Computed values

Q: What does Boltzmann equation in r²SCAN give for CrRh3O6 (R-3, rhombohedral)?
A: The off-diagonal fraction κOD/κL at 300 K (BTE, r2SCAN) is 1.00 % and the average frequency-normalised phonon linewidth at 300 K (Boltzmann transport, r2SCAN) is 0.50 %.